Simulation summary

Within DFT-PBE, ScHf4N5 in I4/m (-3% [110] uniaxial strain) is found to have a theoretical band gap of 0.0 eV.

Within HSE06@PBE, Ge3N4 in P31c (under biaxial strain of -2.4% in the (0001) plane) is found to have a theoretical band gap of 3.9 eV.

YHfCo11 in Imm2 (+2.25% shear, axes [001] and [010]) was studied in DFT-PBEsol, where its theoretical band gap equals 0.0 eV.

In experiments on unstrained Al2O3 (hR10, R-3c), the band gap is 8.7 eV (ceramic, >99% purity). Within HSE06@PBE, Al2O3 in R3m (+1.6% [0001] uniaxial strain) is found to have a theoretical band gap of 5.7 eV.

Within DFT-PBEsol, InGa4Sb5 in I-4m2 is found to have a theoretical band gap of 0.0 eV.

Ba2CaMoO6 in Fm-3m (at a pressure of 3 GPa) was studied in DFT-PBEsol, where its theoretical band gap equals 2.2 eV.

Within rVV10, Co2Au3In3 in P3m1 is found to have a theoretical band gap of 0.0 eV.

Experiment gives SiC (R3m) a band gap of 2.86 eV (21R, exciton energy gap, at 4.2 or 6 K). Within hybrid DFT (HSE06), 21R-SiC is found to have a theoretical band gap of 2.8 eV.

In the lab, YTaO4 (phase not stated) shows an optical gap of 5.2 eV (luminescence excitation spectrum). YTaO4 in P-4m2 was studied in HSEsol, where its theoretical band gap equals 3.8 eV.

YAlO3 in R-3c was studied in hybrid DFT (HSE06), where its theoretical band gap equals 6.8 eV.

rock-salt ZrC in Fm-3m (+2.4% biaxial strain in the (110) plane) was studied in DFT-PBE, where its theoretical band gap equals 0.0 eV.

Within DFT (LDA), orthorhombic perovskite ScAlO3 (+1.5% (010) biaxial strain, out-of-plane dimension fixed) is found to have a theoretical band gap of 4.4 eV.